Calculated properties

RbInO2 (Pbca) by the study of doping limits (r2SCAN, against HSE06's band edges) => p-type pinning energy relative to the VBM 0.98 eV, n-type doping limit below the CBM -0.87 eV
WMo2Fe3Ge3 (P3m1) by the study of doping limits (r2SCAN, against HSE06's band edges) => p-type pinning energy relative to the VBM 0.05 eV, n-type doping limit below the CBM -0.52 eV
BaCuScS3 (Cmcm) by the study of doping limits (r2SCAN, against HSE06's band edges) => p-type pinning energy relative to the VBM -0.56 eV, n-type doping limit below the CBM 0.21 eV
ordered Ba0.5Ca0.5Te (R-3m) by the study of doping limits (r2SCAN+rVV10, against HSE06's band edges) => p-type pinning energy relative to the VBM -0.52 eV, n-type doping limit below the CBM -1.27 eV
SrNb2O4 (Pbcm) by the study of doping limits (r2SCAN, against HSE06's band edges) => p-type pinning energy relative to the VBM -1.84 eV, n-type doping limit below the CBM 0.35 eV
CsAuTe (Pmma) by the study of doping limits (r2SCAN, against HSE06's band edges) => p-type pinning energy relative to the VBM -0.05 eV, n-type doping limit below the CBM 0.37 eV, lower of the n-type and p-type doping limits -0.05 eV
15R-SiC by the study of doping limits (r2SCAN, against HSE06's band edges) => p-type pinning energy relative to the VBM -0.60 eV, n-type doping limit below the CBM -1.61 eV
SnGeSe4 (I-4) by the study of doping limits (r2SCAN+rVV10, against HSE06's band edges) => p-type pinning energy relative to the VBM -0.11 eV
brizziite (NaSbO3) by the study of doping limits (r2SCAN, against HSE06's band edges) => p-type pinning energy relative to the VBM 1.73 eV, n-type doping limit below the CBM -0.78 eV
AgHg2GaSe4 (I-4) by the study of doping limits (r2SCAN, against HSE06's band edges) => p-type pinning energy relative to the VBM 0.36 eV, n-type doping limit below the CBM -0.49 eV
normal spinel MgIn2O4 by the study of doping limits (r2SCAN, against HSE06's band edges) => p-type pinning energy relative to the VBM 2.01 eV, n-type doping limit below the CBM -0.26 eV
ordered Hf0.25Ti0.75SiO4 (P-4m2) by the study of doping limits (r2SCAN, against HSE06's band edges) => p-type pinning energy relative to the VBM 1.97 eV, n-type doping limit below the CBM -0.59 eV
NaAu3Zr2O6 (C2/m) by the study of doping limits (r2SCAN, against HSE06's band edges) => p-type pinning energy relative to the VBM -0.39 eV, n-type doping limit below the CBM 2.09 eV
AgAlO2 (Pna21) by the study of doping limits (r2SCAN, against HSE06's band edges) => p-type pinning energy relative to the VBM -0.16 eV, n-type doping limit below the CBM 0.15 eV, lower of the n-type and p-type doping limits -0.16 eV
Ge6Si3P4S12 (P-43m) by the study of doping limits (r2SCAN, against HSE06's band edges) => p-type pinning energy relative to the VBM 1.02 eV, n-type doping limit below the CBM 0.96 eV
orthorhombic ZnGeN2 (Pna21) by the study of doping limits (r2SCAN, against HSE06's band edges) => p-type pinning energy relative to the VBM 1.22 eV, n-type doping limit below the CBM -0.03 eV
BeIn2O4 (Pnma) by the study of doping limits (r2SCAN, against HSE06's band edges) => p-type pinning energy relative to the VBM 1.12 eV, n-type doping limit below the CBM -0.90 eV
CaO2 (C2/c) by the study of doping limits (r2SCAN+rVV10, against HSE06's band edges) => p-type pinning energy relative to the VBM -0.75 eV
Mg11ZnSe12 (P3m1) by the study of doping limits (r2SCAN+rVV10, against HSE06's band edges) => p-type pinning energy relative to the VBM 0.42 eV, n-type doping limit below the CBM 1.00 eV, lower of the n-type and p-type doping limits 0.42 eV
CsGaSe2-mC16 by the study of doping limits (r2SCAN+rVV10, against HSE06's band edges) => p-type pinning energy relative to the VBM -0.24 eV
rock salt LaP by the study of doping limits (r2SCAN, against HSE06's band edges) => p-type pinning energy relative to the VBM -0.42 eV, n-type doping limit below the CBM -2.59 eV
ordered Sc0.25In0.25Ga0.5N (Pc) by the study of doping limits (r2SCAN, against HSE06's band edges) => p-type pinning energy relative to the VBM 0.65 eV, n-type doping limit below the CBM -0.66 eV, larger of the n-type and p-type doping limits 0.65 eV
MgGa2TeSe3 (P1) by the study of doping limits (r2SCAN+rVV10, against HSE06's band edges) => p-type pinning energy relative to the VBM 1.01 eV, n-type doping limit below the CBM 0.70 eV, lower of the n-type and p-type doping limits 0.70 eV
ordered Hg0.5Cd0.5P2 (Pc) by the study of doping limits (r2SCAN+rVV10, against HSE06's band edges) => p-type pinning energy relative to the VBM -0.21 eV
Ca39RuO40 (P4/m) by the study of doping limits (r2SCAN, against HSE06's band edges) => p-type pinning energy relative to the VBM -0.69 eV, n-type doping limit below the CBM 2.79 eV
PbO (Pbcm) by the study of doping limits (r2SCAN+rVV10, against HSE06's band edges) => p-type pinning energy relative to the VBM 0.68 eV, n-type doping limit below the CBM -0.04 eV
LiMg4InS6 (C2/m) by the study of doping limits (r2SCAN, against HSE06's band edges) => p-type pinning energy relative to the VBM 1.01 eV, n-type doping limit below the CBM 0.94 eV, lower of the n-type and p-type doping limits 0.94 eV
ordered CdTe0.5S0.5 (P3m1) by the study of doping limits (r2SCAN, against HSE06's band edges) => p-type pinning energy relative to the VBM -0.57 eV, n-type doping limit below the CBM -0.88 eV
TeO3 (P2_1/m) by the study of doping limits (r2SCAN+rVV10, against HSE06's band edges) => p-type pinning energy relative to the VBM 1.38 eV, n-type doping limit below the CBM -2.25 eV
Ba2O(O2) (P4/nmm) by the study of doping limits (r2SCAN, against HSE06's band edges) => p-type pinning energy relative to the VBM -0.13 eV, n-type doping limit below the CBM 1.50 eV
ordered CaTe0.5Se0.5 (R-3m) by the study of doping limits (r2SCAN+rVV10, against HSE06's band edges) => p-type pinning energy relative to the VBM -0.62 eV, n-type doping limit below the CBM -1.15 eV, larger of the n-type and p-type doping limits -0.62 eV
NaCu3Sn2O6 (C2/m) by the study of doping limits (r2SCAN, against HSE06's band edges) => p-type pinning energy relative to the VBM -0.31 eV, n-type doping limit below the CBM -0.14 eV